{"compound": "ordered GeSe0.75Te0.25", "space_group": "Pm, no. 6", "system": "ε_[010] = -0.8%, uniaxial", "method": "optPBE-vdW", "remark": "doubtful", "electron effective mass m* [m_e]": 0.31}
{"compound": "MgCd2Zn2O5", "space_group": "P1", "system": "-3% biaxial strain in the (001) plane, other dimensions held", "method": "r2SCAN", "electron effective mass m* [m_e]": 0.20}
{"compound": "Li14P2N6O3", "space_group": "P-3, no. 147", "system": "(0001) in-plane biaxial strain of -1.2%", "method": "TPSS", "remark": "doubtful", "electron effective mass m* [m_e]": 0.65}
{"compound": "Cs2La2TeSe3", "space_group": "P3m1", "method": "optPBE-vdW", "electron effective mass m* [m_e]": 0.65}